In2GaP2As (space group No. 156) was studied in PBEsol (remark: doubtful: the gap is so narrow that the bands may be crossed or inverted), where its theoretical VBM–CBM gap equals 0.04 eV. Within LDA, InSbSe2Te (space group R3m) is found to have a ΔE_f of -0.28 eV/atom. Within rSCAN, Mg2TlGa (space group No. 216) is found to have a DOS within ~0.2 eV of E_F of 0.379 states/eV per atom. GaAlBAs3 (space group No. 156) (-0.8% (0001) biaxial strain) was studied in HSE06@PBE, where its theoretical direct gap E_g,dir equals 0.908 eV. Within HSE06@PBE, sodium lutetium sulfide (space group No. 166) is found to have a theoretical VBM–CBM gap of 3.30 eV. WMoSe2Te2 (space group P3m1) was studied in rVV10, where its average volume per atom equals 23.9 Å^3/atom. A two-dimensional (2D) nanosheet of ordered GaSe0.25S0.75 (+0.8% in-plane uniaxial strain perpendicular to the shortest lattice vector) was studied in HSE06@PBE, where its theoretical direct gap E_g,dir equals 3.154 eV. Within PBE+D3, a sheet of In3GaS4 (+0.5% biaxial strain in its plane) (remark: doubtful) is found to have a conduction band minimum below the vacuum level of 4.32 eV. ZrTa2VN4 (space group Cmmm) (at 3 GPa) was studied in PBE, where its DOS within ~0.2 eV of E_F equals 0.455 states/eV per atom, its near-E_F spin polarization equals 4.29 % and its max. atomic spin moment m_s equals 0.298 μ_B. MnCoPd3Ni3 (space group P-4m2) (-3% biaxial strain in the (001) plane) was studied in PW91, where its total magnetic moment per atom equals 1.08 μB/atom. A two-dimensional (2D) nanosheet of antimony tritelluride was studied in PBE, where its avg. NN distance r_NN equals 2.928 Å, its thickness between the outermost atoms equals 6.523 Å, its a equals 4.295 Å, its b lattice parameter equals 10.77 Å and its mean distance between the Te site and its first-shell neighbors equals 2.985 Å. AlB3N4 (space group No. 38) (pressurized to 1.5 GPa) was studied in rVV10, where its longest N–neighbour distance in the first coordination sphere equals 1.667 Å and its volumetric change equals -3.713 %. Within PBE, BaPbO2 (space group P4/mmm) is found to have an average volume per atom of 20.2 Å^3/atom. Within LDA, CrMo2N3 (space group No. 164) is found to have an average volume per atom of 9.1 Å^3/atom. ScGa2AlO6 (space group No. 146) was studied in PBE, where its a equals 5.093 Å, its unit cell dimension c equals 13.58 Å, its ρ equals 5.018 g cm⁻³, its avg. NN distance r_NN equals 1.942 Å, its minimum first-shell coordination distance d_min of O equals 1.907 Å and its longest O–neighbour distance in the first coordination sphere equals 2.204 Å. InN (space group F-43m) (-2% biaxial strain in the (001) plane) was studied in GFN1-xTB (tight binding), where its frequency of the lowest Γ-point optical mode (negative values denote imaginary frequencies) equals 432.4 cm⁻¹. RuNbN2 (space group No. 25) was studied in r²SCAN, where its theoretical VBM–CBM gap equals 0.00 eV. LaAuSi (space group I41md) was studied in PBE, where its theoretical VBM–CBM gap equals 0.00 eV. Within PBE, HfMoN2 (space group No. 164) is found to have a DOS within ~0.2 eV of E_F of 0.264 states/eV per atom and an average band velocity magnitude at E_F of 3.934 10⁵ m/s. gaspéite (nickel(II) carbonate) (-0.5% (0001) biaxial strain) was studied in PBE, where its total magnetic moment per atom equals 0.00 μB/atom. Pt3GeSi (space group Cmcm) was studied in PBE, where its DOS within ~0.2 eV of E_F equals 0.354 states/eV per atom. WSiC2 (space group No. 160) was studied in PET-OMAD-S (machine-learned potential), where its G_VRH equals 86.68 GPa, its VRH-averaged elastic modulus E equals 231.0 GPa, its C11 equals 359.9 GPa, its C12 equals 145.8 GPa, its C13 equals 153.1 GPa and its C33 equals 454.8 GPa. In the lab, CaMnO3 (Pnma) shows an ordered moment of 2.6 μB (perovskite, for Mn, neutron diffraction). Within PBE, calcium manganate (space group No. 62) (remark: not the ground state) is found to have a max. atomic spin moment m_s of 2.686 μ_B. Within HSE06@PBE, ordered InSe0.625S0.375 (space group No. 156) is found to have a theoretical VBM–CBM gap of 0.97 eV.